Formula & Symmetry & Functional & Remark & E$_{form}$ [eV per atom] \\
\hline
TiZnAl & P6$_{3}$/mmc, #194 & DFT (r2SCAN) & - & -0.4 \\
Fe$_{4}$Co$_{6}$Pd$_{5}$Pt & P$\bar{1}$, #2 & hybrid DFT (HSE06) & doubtful: it includes the strain energy of another functional's geometry & -0.2 \\